DFT results

According to optB88-vdW//rev-vdW-DF2, the reaction CH3OH* → CH3* + OH* on Rh(111) precovered with 1.3 acac per nm² (1.57 nm² cell, acac: acetylacetonate) (remark: the same calculation in rev-vdW-DF2 missed its lab check on clean surfaces' barriers) has an activation energy (E_a) relative to the adsorbed reactant state of 1.94 eV, a reverse barrier height, E_b,rev, from products at infinite separation on the surface of 1.92 eV and an energy of the activated complex relative to the reactant in the gas phase of 1.04 eV.